Computed values

ZnNi3La2Sb4 in P-4m2, uniaxially strained by +0.5% along [110]
functional: DFT-PBEsol
remark: doubtful: the average over energy may be far from the value at the Fermi level itself, and can even change the other way
electronic DOS in a window of about ±0.2 eV centered on the Fermi energy: 0.399 states/eV per atom